compound, symmetry, functional, result
Y₂Rh₃Ge, "R3̄m, rhombohedral", r2SCAN meta-GGA, bare Drude plasma energy 4.35 eV; lowest unscreened intraband plasma energy over electric-field directions 3.47 eV; first (lowest) plasmon energy 12.32 eV; Q_LSP (−ε′/ε″) at 633 nm 0.05; αs (opaque sample) 39 %; daylight transmission at 10 nm thickness 19 %
Ti₂Rh₅Al, "Pbam, orthorhombic", r2SCAN meta-GGA, bare Drude plasma energy 3.00 eV; lowest unscreened intraband plasma energy over electric-field directions 2.15 eV; first (lowest) plasmon energy 21.06 eV; αs (opaque sample) 41 %; daylight transmission at 10 nm thickness 11 %; energy width ΔE of the hyperbolic window 0.00 eV
Ti2Ta2In, I4/mmm, r2SCAN meta-GGA, bare Drude plasma energy 4.47 eV; lowest unscreened intraband plasma energy over electric-field directions 1.90 eV; first (lowest) plasmon energy 18.79 eV; Q_LSP (−ε′/ε″) at 633 nm 0.22; αs (opaque sample) 42 %; daylight transmission at 10 nm thickness 26 %
Ti2Ni3Si4, Cmce, r2SCAN meta-GGA, bare Drude plasma energy 2.81 eV; lowest unscreened intraband plasma energy over electric-field directions 2.21 eV; first (lowest) plasmon energy 19.94 eV; αs (opaque sample) 47 %; daylight transmission at 10 nm thickness 25 %; energy width ΔE of the hyperbolic window 0.00 eV
MgFeIr₄Ga₂, "P4/mmm, tetragonal", r2SCAN meta-GGA, bare Drude plasma energy 4.59 eV; lowest unscreened intraband plasma energy over electric-field directions 4.03 eV; first (lowest) plasmon energy 20.14 eV; αs (opaque sample) 47 %; daylight transmission at 10 nm thickness 20 %; energy width ΔE of the hyperbolic window 0.00 eV
Y2Ir2Sn, Immm, r2SCAN meta-GGA, bare Drude plasma energy 3.94 eV; lowest unscreened intraband plasma energy over electric-field directions 3.21 eV; first (lowest) plasmon energy 12.69 eV; αs (opaque sample) 48 %; daylight transmission at 10 nm thickness 32 %; energy width ΔE of the hyperbolic window 0.00 eV
SrAuAl, "P6₃/mmc, hexagonal", r2SCAN meta-GGA, bare Drude plasma energy 5.70 eV; lowest unscreened intraband plasma energy over electric-field directions 4.95 eV; first (lowest) plasmon energy 3.39 eV; transparency bandwidth above the plasmon resonance 0.00 eV; Q_LSP (−ε′/ε″) at 633 nm 1.5; αs (opaque sample) 30 %
CaNiAs₂, "Cmcm, orthorhombic", r2SCAN meta-GGA, bare Drude plasma energy 4.47 eV; lowest unscreened intraband plasma energy over electric-field directions 2.61 eV; first (lowest) plasmon energy 16.29 eV; Q_LSP (−ε′/ε″) at 633 nm 0.16; αs (opaque sample) 44 %; daylight transmission at 10 nm thickness 39 %